Simulation summary

r²SCAN + Landauer transport predicts that the Sc-decorated Σ9 (221)[1-10] symmetric tilt grain boundary in fcc Cu (substituting for Cu, 1.3 solute atoms per nm²) (remark: this method missed its lab check on pure metals' clean boundaries; may not be converged) has an added area-specific resistance vs. the undoped boundary of 0.065 fΩ m², an ASR (area-specific resistance) of 0.315 fΩ m², a mean electron reflectivity of 26.4 % and an areal Landauer conductance of 0.8386 ×10¹⁵ S/m².

LAK + Landauer transport predicts that C at the asymmetric 33.6° grain boundary (-2 -13 5)/(-3 -3 2) (Σ33) in bcc Mo (lowest arrangement found, 5.73 solute atoms per nm²) (remark: the same calculation in r2SCAN missed its lab check on pure metals' clean boundaries; a lower structure may exist) has an added area-specific resistance vs. the undoped boundary of 0.243 fΩ m², an ASR (area-specific resistance) of 1.13 fΩ m², a mean electron reflectivity seen from the (-2 -13 5) grain of 57.2 %, a mean electron reflectivity seen from the (-3 -3 2) grain of 56.8 % and an areal Landauer conductance of 0.5045 ×10¹⁵ S/m².